compound	case	functional	remark	result
SiO2(101) surface in the α-cristobalite phase with a silanol number of 4.9 OH/nm² (single silanols)	etch step (*O)3SiH + HF(g) + H2O(g) → (*O)3SiF + H2(g) + H2O(g) (HF replacing H, with H2O as the proton's relay), computational cell spanning 1.63 nm² in the surface plane	RPBE//r²SCAN+rVV10	not checked against measurements	co-adsorption energy of both molecules before reaction (negative if bound) -0.80 eV; reaction energy (from the separated reactants to the separated products) -1.23 eV; reaction energy (from the separated reactants to the adsorbed products, before desorption) -1.55 eV; desorption energy of both gaseous products 0.33 eV
Si(100)-(2×1), with one H on each dimer atom	etch step (*Si)2(*SiH)Si(OH) + H2O(g) + H2O(g) → (*Si)(*SiH)Si(OH)2 + *SiH + H2O(g) (H2O breaking the Si-Si back bond, with a second H2O as the proton's relay), 1.18 nm² cell	rev-vdW-DF2//r²SCAN+rVV10	not checked against measurements	co-adsorption energy of both molecules before reaction (negative if bound) -0.87 eV; reaction energy (from the separated reactants to the separated products) -0.28 eV; reaction energy (from the separated reactants to the separated products, at the best site found) -0.33 eV; reaction energy (from the separated reactants to the adsorbed products, before desorption) -0.64 eV; desorption energy of the gaseous product 0.36 eV
H-terminated Ge(111) (one H per surface Ge atom)	etch step (*Ge)3GeH + H2O(g) + NH3(g) → (*Ge)3Ge(OH) + H2(g) + NH3(g) (H2O replacing H, with NH3 as the proton's relay), computational cell spanning 1.25 nm² in the surface plane	HSE06-D3(BJ)//r²SCAN+rVV10 with a CCSD(T) cluster correction	not checked against measurements	co-adsorption energy of both molecules before reaction (negative if bound) -0.49 eV; reaction energy (from the separated reactants to the separated products) 0.06 eV; reaction energy (from the separated reactants to the adsorbed products, before desorption) -0.22 eV; desorption energy of both gaseous products 0.28 eV
a-InGaZnO4 surface, OH coverage 6.9 nm⁻²	etch step *In + *OH + HF(g) + HF(g) → *In-F + HF(g) + H2O(g) (HF turning OH into H2O, with a second HF as the proton's relay, with its F going to In), simulation cell with a 1.16 nm² cross-section parallel to the surface	HSE06-D3(BJ)//r²SCAN+rVV10	not checked against measurements; one patch of a glass that a learned potential made; the surface is metastable, as it has a lower form	co-adsorption energy of both molecules before reaction (negative if bound) -1.54 eV; reaction energy (from the separated reactants to the separated products) -0.45 eV; reaction energy (from the separated reactants to the adsorbed products, before desorption) -1.75 eV; desorption energy of both gaseous products 1.30 eV